TaZn₂ (#194), (0001) in-plane biaxial strain of +2%, no out-of-plane cell relaxation
functional: PET-MAD-S 1.6 (machine-learned potential)
energy relative to the unstrained cell: 11.61 meV/atom
mean in-plane stress, positive in tension: 6.131 GPa

LiAlFe4Se8 (F-43m)
functional: GGA-PBEsol
density: 5.790 g/cm³
mean distance to the nearest neighbour: 2.371 Å
lattice constant a: 10.07 Å
mean distance from the Fe site to its 6 nearest neighbours: 2.393 Å

Cd₆S₃Se₂Te (#8), ε_[001] = -0.5%, uniaxial
functional: PET-OMat-S (machine-learned potential)
volume: 29 Å³ per atom

NaAg₂Br₂I (#156), (112̄0) plane strained biaxially by +3%
functional: HSE06@PBE
calculated band gap: 2.3 eV

CuScSiO₄ (#24), 3 GPa
functional: r²SCAN
lattice constant a: 6.089 Å
lattice constant b: 6.739 Å
lattice constant c: 7.654 Å
density: 4.242 g/cm³
mean distance to the nearest neighbour: 1.741 Å

Sn₂HfGeSi₂N₈ (#6), (001) plane strained biaxially by +1.6%
functional: LDA
volume: 14 Å³ per atom

CoNi₅Al₆ (#10)
functional: GGA-PBE
density of states within about 0.4 eV of the Fermi level: 0.500 states/eV per atom
spin polarisation near the Fermi level: -1.87 %
largest spin moment on one atom: 0.344 μB

W₂TaReS₈ (#187), ε_[112̄0] = +2%, uniaxial
functional: r2SCAN+D3(BJ)
magnetic moment: 0.1 μB per atom

MnCoPdNi (#25)
functional: MACE-MPA-0 (machine-learned potential)
volume: 13 Å³ per atom

ordered Mg₀.₂₅Zn₀.₇₅O (#156), (0001) plane strained biaxially by +2%
functional: GGA-PBEsol
remark: doubtful
mean electronic relative permittivity: 4.536

BaPbZr2O6 (Amm2)
functional: SevenNet-l3i5 (machine-learned potential)
remark: without LO-TO splitting
highest zone-center phonon: 681 cm⁻¹

NbW₃C₂N₂ (#25), (001) plane strained biaxially by -1%
functional: r²SCAN
remark: doubtful
energy relative to the unstrained cell: 6.034 meV/atom